Computed values

Compound; Symmetry; System; Theory; net magnetization [Bohr magnetons per atom]
V3S2Te4; P3m1; lattice parameters set to Nb3S2Te4 values; rev-vdW-DF2; 0.31